Calculated properties

We ran GGA-PBEsol on Sn3O4 in Pbam and found that its volume is 16 Å³ per atom.